formula & case & functional & remark & log10(r_net / s⁻¹) per site at 150 °C, competing reactions neglected & log10(r_net / s⁻¹) per site at 250 °C, competing reactions neglected & log10(r_net / s⁻¹) per site at 350 °C, competing reactions neglected \\
\hline
amorphous SiO2 with 4.1 OH per nm² & reaction [C6H4N3]* + RuO4 → [C6H4N3]O2RuO2* at a full inhibitor layer of benzotriazole (bound by benzotriazole + OH* → C6H4N3* + H2O; 2.1 per nm²), 1.45 nm² cell, gas at 10 Pa & transition-state theory on rev-vdW-DF2//r2SCAN+rVV10 & not checked against measurements; one patch of a glass that a learned potential made; the product can fall back, so it assumes a further step that takes 1 s; the slab has a lower form; with estimated vibrations & -4.7 & -6.1 & -7.1 \\